Computed values

Zr(NMe2)4 adsorbed on amorphous SiO2 with 4.1 Si-CH3 per nm², molecular adsorption, coverage 0.69 nm⁻²; rev-vdW-DF2//r²SCAN+rVV10 (remark: not checked against measurements; one small patch, and a learned potential made the glass); electronic adsorption energy ΔE_ads, exothermic negative -0.76 eV